{"compound": "Ta₂NbAsP₂", "space_group": "Cc", "method": "DFT (LDA)", "remark": "doubtful: it includes the strain energy of another functional's geometry", "excess enthalpy over a mechanical mixture of Fdd2 Nb₃AsP₂ and Fdd2 Ta₃AsP₂ [meV per atom]": -0.284}